Simulation summary

r²SCAN run on VAsO5 in P1 finished: calculated E_gap = 3.04 eV
r2SCAN+rVV10 run on (310) SrPt3Se4 surface in Pm-3n finished: surface energy σ = 0.91 J/m2